| Crystal | Symmetry | Functional | Total magnetic moment per atom [Bohr magnetons per atom] |
|---|---|---|---|
| Mg₂Pd₅Cd | Pbam | r²SCAN | 0.00 |
| As₂S₃ | Pnma | HSE06+D3 | 0.00 |